Calculated properties

According to r²SCAN with half a core hole, an O atom (neighbours Zn at 1.96 Å (which has 4 O), In at 2.11 Å (5 O), In at 2.13 Å (5 O), Zn at 2.32 Å (4 O)) in low-density amorphous structure of InGaZnO4 at 4.75 grams per cubic centimetre (melt-quench model no. 3, without defects, 1 eV smearing, energy calibration from the experimental ZnO peak position) (remark: not checked against measurements; a learned potential made the glass) has a σ_peak (O K-edge absorption, 1st of 2 peaks) of 1.20 Mb and an oxygen K-edge photoabsorption cross section at peak 2 of 2 of 0.79 Mb.
According to LAK with a full core hole on r²SCAN geometries, an O atom (neighbours Zn at 1.91 Å (which has 4 O), Zn at 1.98 Å (4 O), Zn at 1.99 Å (4 O), Zn at 2.08 Å (5 O)) in a-In–Ga–Zn–O with cation ratio In:Ga:Zn = 1:3:6 (melt-quench model no. 1, without defects, 1 eV smearing, energy calibration from the experimental ZnO peak position) (remark: not checked against measurements; a learned potential made the glass) has a X-ray absorption cross section at the single peak of the oxygen K edge of 1.00 Mb.
According to LAK with a full core hole on r²SCAN geometries, an O atom (neighbours Ga at 1.90 Å (which has 5 O), Ga at 1.94 Å (4 O), Zn at 2.18 Å (4 O), In at 2.25 Å (5 O); 1.91 Å from the defect) at an O vacancy (charge +2; the missing O was bonded to 3 Ga; nearest metals Ga at 1.9 Å, Ga at 1.9 Å, Ga at 2.4 Å, Zn at 2.7 Å and Zn at 3.1 Å) in a-In–Ga–Zn–O with cation ratio In:Ga:Zn = 1:3:2 (convolved with a 1 eV broadening function, energies calibrated on the observed peak of ZnO) (remark: not checked against measurements; a learned potential made the glass) has a σ_peak (O K-edge absorption, 1st of 3 peaks) of 1.31 Mb, an oxygen K-edge photoabsorption cross section at peak 2 of 3 of 0.75 Mb and a σ_peak (O K-edge XAS, peak 3 of 3) of 0.56 Mb.
At the r²SCAN with a full core hole level, an O atom (neighbours In at 2.07 Å (which has 5 O), In at 2.12 Å (6 O), In at 2.23 Å (5 O), In at 2.28 Å (5 O); 2.43 Å from the defect) at an O vacancy (charge +2; the missing O was bonded to 3 In; nearest metals In at 2.1 Å, In at 2.4 Å, In at 2.5 Å, Ga at 3.1 Å and Zn at 3.5 Å) in amorphous In-Ga-Zn oxide (In:Ga:Zn = 5:1:3) (1 eV broadening, energy scale calibrated to ZnO's measured peak) (remark: not checked against measurements; a learned potential made the glass) shows a σ_peak (O K-edge absorption, 1st of 4 peaks) of 0.93 Mb, an oxygen K-edge photoabsorption cross section at peak 2 of 4 of 0.72 Mb, a σ_peak (O K-edge XAS, peak 3 of 4) of 0.72 Mb and a photoabsorption cross-section σ at O K-edge peak 4 of 4 of 0.54 Mb.
At the LAK with a full core hole on r²SCAN geometries level, an O atom (neighbours In at 2.17 Å (which has 6 O), In at 2.23 Å (5 O), In at 2.23 Å (5 O), In at 2.27 Å (6 O)) in amorphous In-Ga-Zn oxide (In:Ga:Zn = 10:1:1) (defect-free, quenched sample 4, 1 eV broadening, energy scale calibrated to ZnO's measured peak) (remark: not checked against measurements; a learned potential made the glass) shows a σ_peak (O K-edge absorption, 1st of 2 peaks) of 0.79 Mb and an oxygen K-edge photoabsorption cross section at peak 2 of 2 of 0.77 Mb.
At the r²SCAN with half a core hole level, an O atom (neighbours Ga at 1.86 Å (which has 4 O), In at 2.23 Å (6 O), In at 2.31 Å (5 O), In at 2.31 Å (6 O)) in In-Ga-O in the amorphous phase (In:Ga at. ratio 1:1) (melt-quench model no. 3, without defects, 1 eV smearing, energy calibration from the experimental ZnO peak position) (remark: not checked against measurements; a learned potential made the glass) shows a σ_peak (O K-edge absorption, 1st of 2 peaks) of 1.01 Mb and an oxygen K-edge photoabsorption cross section at peak 2 of 2 of 1.15 Mb.
At the r²SCAN with half a core hole level, the mean spectrum of 8 random O atoms in amorphous In-Ga-Zn oxide (In:Ga:Zn = 2:1:1) (defect-free, quenched sample 4, 1 eV broadening, energy scale calibrated to ZnO's measured peak) (remark: not checked against measurements; a learned potential made the glass) shows a σ_peak (O K-edge absorption, 1st of 3 peaks) of 0.89 Mb, an oxygen K-edge photoabsorption cross section at peak 2 of 3 of 0.80 Mb and a σ_peak (O K-edge XAS, peak 3 of 3) of 0.88 Mb.
According to r²SCAN with a full core hole, an O atom (neighbours Zn at 1.97 Å (which has 4 O), Zn at 1.99 Å (4 O), Zn at 2.01 Å (4 O), Zn at 2.03 Å (4 O)) in a-In–Ga–Zn–O with cation ratio In:Ga:Zn = 1:1:4 (melt-quench model no. 3, without defects, 1 eV smearing, energy calibration from the experimental ZnO peak position) (remark: not checked against measurements; a learned potential made the glass) has a σ_peak (O K-edge absorption, 1st of 2 peaks) of 1.45 Mb and an oxygen K-edge photoabsorption cross section at peak 2 of 2 of 0.48 Mb.
At the r²SCAN with a full core hole level, an O atom (neighbours Zn at 1.96 Å (which has 4 O), Zn at 2.06 Å (5 O), In at 2.11 Å (4 O), In at 2.17 Å (6 O)) in a-In–Ga–Zn–O with cation ratio In:Ga:Zn = 2:1:2 (melt-quench model no. 1, without defects, 1 eV smearing, energy calibration from the experimental ZnO peak position) (remark: not checked against measurements; a learned potential made the glass) shows a σ_peak (O K-edge absorption, 1st of 2 peaks) of 1.23 Mb and an oxygen K-edge photoabsorption cross section at peak 2 of 2 of 0.55 Mb.
At the r²SCAN with a full core hole level, an O atom (neighbours Zn at 1.91 Å (which has 5 O), Zn at 1.99 Å (4 O), Zn at 2.05 Å (4 O), In at 2.11 Å (5 O)) in In-Zn-O in the amorphous phase (In:Zn at. ratio 1:3) (melt-quench model no. 4, without defects, 1 eV smearing, energy calibration from the experimental ZnO peak position) (remark: not checked against measurements; a learned potential made the glass) shows a σ_peak (O K-edge absorption, 1st of 3 peaks) of 0.83 Mb, an oxygen K-edge photoabsorption cross section at peak 2 of 3 of 1.09 Mb and a σ_peak (O K-edge XAS, peak 3 of 3) of 0.64 Mb.